{"compound": "amorphous InGaZnO_x (In/Ga/Zn molar ratio 2/2/1)", "system": "O atom (bonded to 1 In, 1 Ga and 1 Zn at 1.85 to 2.08 Å), non-defective cell, melt-quench realization 4", "method": "r2SCAN with semicore states", "remark": "such values missed their lab check; a learned potential made the glass", "nuclear quadrupole coupling constant C_Q of ¹⁷O [MHz]": 4.94}
{"compound": "reduced-density amorphous InGaZnO4 (ρ = 5.53 g cm⁻³)", "system": "O atom (bonded to 2 In and 1 Zn at 1.94 to 2.11 Å), non-defective cell, melt-quench realization 7", "method": "r2SCAN with semicore states", "remark": "such values missed their lab check; a learned potential made the glass; the sign means little, as η is near 1", "nuclear quadrupole coupling constant C_Q of ¹⁷O [MHz]": -3.26}
{"compound": "amorphous In-Ga oxide (In:Ga = 1:5)", "system": "O atom (bonded to 1 In and 2 Ga at 1.81 to 2.07 Å), defect-free, quenched sample 2", "method": "LAK on r2SCAN geometries", "remark": "such values missed their lab check; a learned potential made the glass", "nuclear quadrupole coupling constant C_Q of ¹⁷O [MHz]": 4.95}
{"compound": "amorphous InGaZnO_x (In/Ga/Zn molar ratio 5/1/3)", "system": "O atom (bonded to 2 In and 2 Zn at 1.90 to 2.19 Å), non-defective cell, melt-quench realization 1", "method": "DFT-r2SCAN", "remark": "such values missed their lab check; a learned potential made the glass", "nuclear quadrupole coupling constant C_Q of ¹⁷O [MHz]": 1.39, "EFG tensor asymmetry": 0.81}
{"compound": "a-InGaO (In:Ga = 1:1)", "system": "O atom (bonded to 4 In; 2.69 Å from the defect) at an O vacancy holding two H (charge 0; as two H on metals; the missing O was bonded to 2 In and 1 Ga; nearest metals Ga at 1.9 Å, In at 2.1 Å, In at 2.2 Å, Ga at 3.6 Å and In at 3.7 Å)", "method": "HSE06 on r2SCAN geometries", "remark": "such values missed their lab check; a learned potential made the glass", "nuclear quadrupole coupling constant C_Q of ¹⁷O [MHz]": 3.20}
{"compound": "a-InZnO (In:Zn = 1:1)", "system": "O atom (bonded to 2 In and 2 Zn; 3.18 Å from the defect) at an O vacancy holding two H (charge +2; as one H on metal and a hydroxyl; the missing O was bonded to 2 In and 1 Zn; nearest metals Zn at 1.9 Å, In at 2.0 Å, In at 2.3 Å, In at 3.2 Å and In at 3.4 Å)", "method": "DFT-r2SCAN", "remark": "such values missed their lab check; a learned potential made the glass", "nuclear quadrupole coupling constant C_Q of ¹⁷O [MHz]": -2.22, "EFG tensor asymmetry": 0.74}
{"compound": "a-GaZnO (Ga:Zn = 2:1)", "system": "O atom (bonded to 3 Zn; 3.16 Å from the defect) at interstitial H (charge -1; as H on metal; nearest metals Zn at 1.6 Å, Zn at 1.7 Å, Zn at 2.4 Å, Zn at 2.8 Å and Ga at 3.5 Å)", "method": "DFT-r2SCAN", "remark": "such values missed their lab check; a learned potential made the glass; usually not the lowest form at this charge; includes a lasting rearrangement of the glass", "nuclear quadrupole coupling constant C_Q of ¹⁷O [MHz]": 4.60, "EFG tensor asymmetry": 0.23}
{"compound": "amorphous InGaZnO_x (In/Ga/Zn molar ratio 2/1/1)", "system": "O atom (bonded to 2 In and 1 Ga; 3.44 Å from the defect) at an O vacancy holding one H (charge +1; as H on metal; the missing O was bonded to 3 In and 1 Ga; nearest metals In at 2.0 Å, Ga at 2.0 Å, In at 2.7 Å, In at 3.3 Å and Ga at 3.6 Å)", "method": "HSE06 on r2SCAN geometries", "remark": "such values missed their lab check; a learned potential made the glass", "nuclear quadrupole coupling constant C_Q of ¹⁷O [MHz]": 4.97}
{"compound": "amorphous InGaZnO_x (In/Ga/Zn molar ratio 1/3/2)", "system": "O atom (bonded to 1 In, 1 Ga and 1 Zn; 2.15 Å from the defect) at an O vacancy (charge +2; the missing O was bonded to 3 Ga; nearest metals Ga at 1.7 Å, Ga at 1.9 Å, Zn at 3.1 Å, Zn at 3.3 Å and Ga at 3.4 Å)", "method": "HSE06 on r2SCAN geometries", "remark": "such values missed their lab check; a learned potential made the glass; includes a lasting rearrangement of the glass; the sign means little, as η is near 1", "nuclear quadrupole coupling constant C_Q of ¹⁷O [MHz]": 5.43}
{"compound": "amorphous In-Ga oxide (In:Ga = 3:1)", "system": "O atom (bonded to 3 In at 2.07 to 2.13 Å), defect-free, quenched sample 2", "method": "HSE06 on r2SCAN geometries", "remark": "such values missed their lab check; a learned potential made the glass", "nuclear quadrupole coupling constant C_Q of ¹⁷O [MHz]": 6.28}
{"compound": "a-InZnO (In:Zn = 1:3)", "system": "O atom (bonded to 1 In and 3 Zn; 2.81 Å from the defect) at an O vacancy holding one H (charge -1; as H on metal; the missing O was bonded to 1 In and 3 Zn; nearest metals Zn at 1.5 Å, Zn at 1.7 Å, Zn at 1.8 Å, Zn at 2.6 Å and Zn at 2.9 Å)", "method": "LAK on r2SCAN geometries", "remark": "such values missed their lab check; a learned potential made the glass; metals trap two of the electrons, and in HSE06 such forms are almost never as stable as charge +1", "nuclear quadrupole coupling constant C_Q of ¹⁷O [MHz]": -1.40}
{"compound": "amorphous InGaZnO_x (In/Ga/Zn molar ratio 1/2/1)", "system": "O atom (bonded to 1 In and 2 Ga; 3.94 Å from the defect) at an O vacancy holding two H (charge +2; as one H on metal and a hydroxyl; the missing O was bonded to 1 Ga and 3 Zn; nearest metals Zn at 1.8 Å, Zn at 1.9 Å, Zn at 2.1 Å, Ga at 2.4 Å and In at 3.4 Å)", "method": "DFT-r2SCAN", "remark": "such values missed their lab check; a learned potential made the glass", "nuclear quadrupole coupling constant C_Q of ¹⁷O [MHz]": 6.41, "EFG tensor asymmetry": 0.31}
{"compound": "amorphous InGaZnO_x (In/Ga/Zn molar ratio 4/2/3)", "system": "O atom (bonded to 2 In and 2 Zn; 3.48 Å from the defect) at an O vacancy holding one H (charge +1; as H on metal; the missing O was bonded to 3 In; nearest metals In at 2.0 Å, In at 2.5 Å, Zn at 2.8 Å, In at 2.9 Å and In at 3.3 Å)", "method": "DFT-r2SCAN", "remark": "such values missed their lab check; a learned potential made the glass", "nuclear quadrupole coupling constant C_Q of ¹⁷O [MHz]": 2.15, "EFG tensor asymmetry": 0.61}
{"compound": "amorphous InGaZnO_x (In/Ga/Zn molar ratio 1/1/4)", "system": "O atom (bonded to 3 In and 1 Zn; to 2 In and 1 Zn without the defect; 3.36 Å from the defect) at interstitial H (charge -1; as H on metal; nearest metals Ga at 1.5 Å, In at 2.3 Å, Zn at 2.5 Å, Zn at 2.5 Å and Zn at 3.1 Å)", "method": "HSE06 on r2SCAN geometries", "remark": "such values missed their lab check; a learned potential made the glass; usually not the lowest form at this charge; includes a lasting rearrangement of the glass", "nuclear quadrupole coupling constant C_Q of ¹⁷O [MHz]": 2.30}